DFT results

MgGaF$_{3}$ in R3m by r²SCAN+rVV10 → modulus of rigidity 39 GPa, E-modulus 99 GPa
Hf4ZrAl3C7 in P63/mmc by DFT (r2SCAN) → modulus of rigidity 177 GPa, E-modulus 419 GPa